Calculated properties

r2SCAN meta-GGA gives a (131)-oriented surface of LaY2O4 (Cmcm, No. 63) a surface energy of 0.95 J/m².
HSE06 hybrid DFT gives MgInAsTe (Pmn21) a calculated band gap of 1.52 eV.
r2SCAN meta-GGA predicts that Nb2WRe5N12 (P321, No. 150) has a shear modulus of 150 GPa and a Young's modulus of 375 GPa.
r2SCAN meta-GGA gives Sr2CoRuO6 (C2/m) a calculated band gap of 0.45 eV.
r2SCAN meta-GGA gives CeZr6Sn16TcO48 (P-31m, No. 162) (remark: the magnetic order is undecided) a largest atomic moment of 1.83 μB, a magnetisation of 0.04 T and a lead of parallel spins over the best other order of 0.0 meV per magnetic atom.
GGA-PBEsol gives Ni3As2 (Pnma) an energy of formation of -0.23 eV per atom.
r2SCAN meta-GGA gives La3MgGa3Ge2O14 (P321, No. 150) a volume of 13.2 Å³ per atom.
r2SCAN+rVV10 predicts that TlSbSi2Se6 (P-1, No. 2) has an energy of formation of -0.44 eV per atom.